Calculated properties

With r²SCAN, we obtain for monoclinic BaLuScO4 (C2/m, monoclinic) a formation energy from the elements of -3.59 eV atom⁻¹.

Calculations on rhombohedral Li3CrH6 (R-3, rhombohedral) with r²SCAN yield a formation energy from the elements of -0.33 eV atom⁻¹.